Simulation summary

Sc₂V₂O₇ in C2/m, ↑↓↑↓ spin stacking of (110) planes
functional: hybrid DFT (HSE06)
calculated band gap: 2.48 eV

SrPb3Ti4O12 in Amm2
functional: DFT (r2SCAN)
lattice constant a: 7.809 Å
lattice constant b: 7.800 Å
lattice constant c: 8.258 Å
density: 7.215 g/cm³
mean distance to the nearest neighbour: 2.015 Å

Cd3Hg3Se2Te4 in Cm
functional: MACE-MPA-0 (machine-learned potential)
formation energy: -0.37 eV/atom

MgV₂S₄ in Pnnm
functional: DFT (r2SCAN)
remark: doubtful
mean electron effective mass: 0.99 m_e